Calculated properties

Formula; Space group; Case; Method; Result
CsNbMoO6; Imma; -; HSE06; "calculated least direct gap 3.64 eV; density 5.01 g/cm³; energy above competing phases 42 meV/atom"
ScTaOs2; Fm-3m; -; r2SCAN; "phonon-limited resistivity at 300 K along the best direction in r2SCAN 5.38 μΩ cm; ratio of the highest to the lowest resistivity by direction in r2SCAN 1; phonon-limited resistivity at 77 K by Ziman's formula in r2SCAN 0.74 μΩ cm; rise of the phonon-limited resistivity with temperature at 300 K in r2SCAN 0.371 % per K; Drude lifetime of the electrons at 300 K in r2SCAN 110.2 fs; plasma energy in r2SCAN 2.87 eV"
NaZn4P3; P4/mmm; -; r2SCAN; electronic permittivity 9.44
Rb2NaInI6; Fm-3m; -; r2SCAN+rVV10; mean electron mass 0.28 electron masses
Si3P2; C2/m; -; r2SCAN; energy of formation -0.11 eV per atom
AgCaBr3; R-3c; temperature: 300; PET-OMAD, anharmonic (SCPH) (on a structure that the potential relaxed and DFT didn't); "lowest static frequency in the superlattice at 300 K by SCPH in a learned potential -12 cm⁻¹; static frequency of the softest mode that doubles the cell at 300 K by SCPH in a learned potential -11 cm⁻¹; anharmonicity σ at 300 K by SCPH in a learned potential 0.54"
PO2; Cc; -; HSE06; "electronic permittivity 2.47; lowest optical vibration at Γ 67 cm⁻¹; highest vibration at Γ, with the longitudinal shift 1358 cm⁻¹"
MoReO6; P4mm; -; PBEsol; "density 5.85 g/cm³; states at Fermi level 0.17 per eV per atom"
MgHfBi; I4/mmm; -; r2SCAN, from the Fermi surface; mean plasma frequency 3.80 eV
Sr2PdC3; P3m1; -; r2SCAN; volume 21.0 Å³ per atom
Ba2SrCl6; I4/mmm; -; r2SCAN+rVV10; static permittivity 7.0
ordered YBr1.5Cl1.5; R3; -; r2SCAN+rVV10; volume 32.2 Å³ per atom
AlSnF5; C2/c; -; r2SCAN; energy of formation -3.20 eV per atom
Ba2TiNbO6; Fm-3m; -; r2SCAN; net moment 0.00 μB per atom
Th3IrGa2Al3; P-62m; -; PBEsol, harmonic; "lowest optical phonon at Γ (negative if imaginary) by PBEsol 80 cm⁻¹; highest phonon at Γ without the LO shift by PBEsol 324 cm⁻¹; lowest phonon among the waves that double the cell (negative if imaginary) by PBEsol 52 cm⁻¹; most imaginary phonon (negative, or 0 if there is none) by PBEsol 0 cm⁻¹; top of the phonon spectrum by PBEsol 325 cm⁻¹; mean phonon frequency by PBEsol 159 cm⁻¹"
Na2CaRhSi; P4/nmm; -; r2SCAN; energy of formation -0.52 eV per atom